Computed values

formula; system; theory; remark; result
β-phase Si3N4(0001), clean and reconstructed; one impact of a neutral 50 eV Ar atom, angle of incidence 75° (normal = 0°), 1.55 Å from N 0.5 Å below the top and 1.64 Å from Si 0.9 Å below the top, 0 K, depth below the topmost host atom, negative for positions above it; r2SCAN molecular dynamics; one trajectory, not a mean; "depth of the impinging particle after 25.9 fs of simulation time -1.96 Å; depth of the impinging particle after 30.1 fs of simulation time -1.79 Å; depth of the impinging particle after 52 fs of simulation time -0.99 Å; depth of the impinging particle after 74 fs of simulation time -1.12 Å; depth of the impinging particle after 97.4 fs of simulation time -2.07 Å; depth of the impinging particle after 125.3 fs of simulation time -3.31 Å"
bare W(110); one impact of a neutral 25 eV H atom, incident along the normal, on a line that passes 0.87 Å from W at the top and 0.84 Å from W 2.1 Å below the top, slab at 0 K, depths below the host's highest atom, negative above it; r2SCAN molecular dynamics; "one trajectory, not a mean; leaves out the loss to the electrons, which may be larger"; "depth of the impinging particle after 0.1 fs of simulation time -2.71 Å; depth of the impinging particle after 1 fs of simulation time -2.08 Å; depth of the impinging particle after 1.9 fs of simulation time -1.45 Å; depth of the impinging particle after 2.8 fs of simulation time -0.82 Å; depth of the impinging particle after 3.8 fs of simulation time -0.24 Å; depth of the impinging particle after 4.7 fs of simulation time 0.22 Å"
bare Cu(100); one impact of a neutral 25 eV Ar atom, incident along the normal, on a line that passes 0.95 Å from Cu at the top and 1.75 Å from Cu at the top, slab at 0 K, depths below the host's highest atom, negative above it; r2SCAN molecular dynamics; one trajectory, not a mean; "depth of the impinging particle after 1.2 fs of simulation time -3.87 Å; depth of the impinging particle after 7.1 fs of simulation time -3.22 Å; depth of the impinging particle after 13 fs of simulation time -2.57 Å; depth of the impinging particle after 19 fs of simulation time -1.92 Å; depth of the impinging particle after 25.3 fs of simulation time -1.28 Å; depth of the impinging particle after 29.9 fs of simulation time -0.92 Å"
F-modified Si(100) (13.5 F nm⁻² added to the bare p(2×2) buckled-dimer reconstruction); one impact of a neutral 25 eV Cl atom, perpendicular incidence, aimed 0.1 Å off the highest Si atom, path 1.30 Å from F (0.8 Å above the top) and 1.50 Å from F (0.6 Å above the top), substrate at 0 K, depths from the host's highest atom, positive downward, negative above; r2SCAN molecular dynamics; one trajectory, not a mean; "depth of the impinging particle after 0.8 fs of simulation time -3.79 Å; depth of the impinging particle after 6.1 fs of simulation time -3.16 Å; depth of the impinging particle after 11.5 fs of simulation time -2.53 Å; depth of the impinging particle after 17 fs of simulation time -1.92 Å; depth of the impinging particle after 23.2 fs of simulation time -1.41 Å; depth of the impinging particle after 27.9 fs of simulation time -1.29 Å"